Simulation summary

According to r2SCAN+rVV10, AlN (wurtzite), Mg content 16.7% and Hf content 16.7% of cation sites ((0001) film at -3% biaxial strain, one quasi-random Al32Mg8Hf8N48 cell) has an average QTAIM atomic charge of Al of 2.50 e, an average QTAIM atomic charge of Mg of 1.69 e, an average QTAIM atomic charge of Hf of 2.30 e and an average QTAIM atomic charge of N of -2.33 e.
According to HISS, a Si dangling bond (backed by three O) near the interface of SiO2 on Si0.75Ge0.25(001) strained to Si (3.6 Å into the amorphous SiO2 from interface 2, total charge 0, reaction: Si-H + H2O → Si-OH + H2) (remark: one path at one site in one model; an end point may not be fully relaxed; the products have a lower arrangement; not checked against measurements) has a reverse energy barrier of 2.12 eV.
At the r2SCAN+rVV10 level, a shorted MFM stack of VN(110)/o-Hf$_{0.5}$Zr$_{0.5}$O$_{2}$(001) (Pca21)/VN(110) (8 cation planes thick, ordered alloy, rock-salt VN strained to fit the film, single domain, polarization counted from cubic fluorite, at the interface that the polarization points away from) (remark: not checked against measurements; the electrode is strained by up to 6.4%; an electrode reconstructed; an interface reacted; the film reconstructed here) shows an interfacial separation (outermost film cations to first electrode plane) of 2.38 Å, a buckling of the first electrode layer of 1.42 Å, a QTAIM charge per unit area on the closer half of the electrode of 1.72 e/nm², an average atoms-in-molecules (AIM) charge q(O) of the film's outermost oxygen of -1.27 e and a maximum protrusion of film oxygen beyond the film's outermost cations of 2.71 Å.
At the ωB97M-V//PBE0-D3(BJ) level, the gas-phase reaction Co(tmeda)Cl2 → Co(CH3N(CH2)CH2CH2N(CH3)CH3)Cl + HCl (tmeda: tetramethylethylenediamine) (remark: not checked against measurements; a ground state's spin is unsure) shows a heat of reaction, ΔH, at 298 K of 264.1 kJ/mol.
According to HSE06, a Ti monovacancy in anatase titanium dioxide (I4$_{1}$/amd, no. 141) (charge -1, spin 1/2, about Cs symmetry, nucleus: O with 2 Ti at 1.79 to 1.82 Å, 2.62 Å from the atom with the most spin, mean of 2 alike) (remark: this charge is never the stable one; the state is in doubt) has a site-projected net spin of p character (PAW sphere) of 0.006 electrons.
According to r2SCAN+rVV10, wurtzite-type AlN containing O at 6.25% of anion sites and charge-balancing cation vacancies at 2.08% of cation sites ((0001) film at 0% biaxial strain, Al47N45O3 cell) has a mean Z*$_{⊥}$(Al), perpendicular to c of 2.53 e, a mean Born dynamical charge of Al along [0001] or [001] (c axis) of 2.68 e, a mean Z*$_{⊥}$(N), perpendicular to c of -2.51 e, a mean Born dynamical charge of N along [0001] or [001] (c axis) of -2.63 e, a mean Z*$_{⊥}$(O), perpendicular to c of -1.99 e and a mean Born dynamical charge of O along [0001] or [001] (c axis) of -2.54 e.
At the optB88-vdW//rev-vdW-DF2 level, the surface reaction HCN(a) → CN(a) + H(a) on the Si termination of TiSi(210) (unit cell axes b < c < a) (remark: not checked against measurements) shows a reaction energy with each species adsorbed separately of 0.29 eV.
At the HISS level, the complex formed by H in an interstitial position and Hf-site La in monoclinic hafnia (P2$_{1}$/c, no. 14) (net spin 2 μB at charge +2 and 1 μB at charge +1) (remark: the same atoms are lower as another defect) shows a ΔQ (+2/+1) of 3.65 amu^½ Å and a maximum displacement of any atom between the q = +2 and q = +1 geometries of 0.16 Å.
According to LAK on r2SCAN geometries, an O atom (bonded to 3 In and 1 Zn; 3.26 Å from the defect) at an O vacancy holding one H (charge +1; as H on metal; the missing O was bonded to 3 In and 1 Zn; nearest metals Zn at 1.9 Å, In at 2.2 Å, In at 2.4 Å, In at 2.6 Å and In at 3.5 Å) in amorphous In-Ga-Zn oxide (In:Ga:Zn = 2:1:1) (remark: such values missed their lab check; a learned potential made the glass) has a ¹⁷O C_Q of -3.01 MHz.
At the HSE06-D3//r2SCAN+rVV10 level, Si$_{2}$H$_{6}$ on 4H-SiC(0001) terminated by one H atom per surface Si atom (coverage 1.02 per nm², intact) (remark: not checked against measurements) shows an E$_{ads}$ (negative for stable adsorption) of -0.33 eV.
At the LAK on r2SCAN geometries level, an O atom (bonded to 2 In, 1 Ga and 1 Zn; to 1 In, 1 Ga and 1 Zn without the defect; 2.64 Å from the defect) at interstitial H (charge -1; as H on metal; nearest metals Ga at 1.6 Å, In at 2.2 Å, Zn at 3.2 Å, Zn at 3.3 Å and Zn at 3.3 Å) in amorphous In-Ga-Zn oxide (In:Ga:Zn = 3:1:2) (remark: such values missed their lab check; a learned potential made the glass; usually not the lowest form at this charge) shows a ¹⁷O C_Q of 1.42 MHz.
At the LC-ωPBE-D3(BJ)/SMD//B3LYP-D4 level, the reaction in water of the NH$_{2}$O⁻ anion with the silicon nitride model compound SiF$_{3}$-N(SiH$_{3}$)$_{2}$ to break the Si–N bond (3 further explicit waters, etchant at 1 mol/L, associative path) (remark: this method missed its lab check; no saddle was found, so a constrained structure stands in for it; in ωB97M-V/SMD it lies below a neighboring minimum, so is no barrier from that side) shows a Gibbs free energy of the first transition state (Si-N bond formation) relative to the separated reactants at 25 °C of 33.7 kJ/mol.